Calculated properties

GGA-PBEsol run on Al4Ru2Ti3Sc3 (space group I4/mmm, #139), strained +6.75% in shear between [100] and [001] finished: lowest zone-center optical phonon frequency (negative if imaginary) = 119.1 1/cm
GGA-PBEsol run on Ga4NP2As (space group I-42m), +1.8% shear strain between [110] and [001] finished: lowest zone-center optical phonon frequency (negative if imaginary) = 97.94 1/cm
HSE run on Pd2Ta (space group Immm, #71), ε_[001] = -2.25%, uniaxial finished: lowest zone-center optical phonon frequency (negative if imaginary) = 120.3 1/cm
r²SCAN+D3(BJ) run on RhLi2O2F (space group P-3m1, #164) finished: lowest zone-center optical phonon frequency (negative if imaginary) = 127.4 1/cm, direction-averaged optical dielectric constant = 4.667, orientationally averaged refractive index in the long-wavelength limit = 2.160, Δn (ne − no) = -0.644
SevenNet-0 (machine-learned potential) run on Rh4Cr (space group I4/m, #87), ε_[100] = -0.5%, uniaxial finished: lowest zone-center optical phonon frequency (negative if imaginary) = 107.5 1/cm
GGA-PBEsol run on InCu2La2 (space group Immm, #71) finished: lowest zone-center optical phonon frequency (negative if imaginary) = 76.45 1/cm
GGA-PBEsol run on InNi4Y (space group F-43m, #216) finished: lowest zone-center optical phonon frequency (negative if imaginary) = 120.8 1/cm, λ = 0.198, electronic mean free path at T = 300 K = 5.842 nm
PET-OMAD-S (machine-learned potential) run on KTlRb2H4 (space group Cmmm, #65), lattice parameters set to CsRb2KH4 values finished: lowest zone-center optical phonon frequency (negative if imaginary) = -178.2 1/cm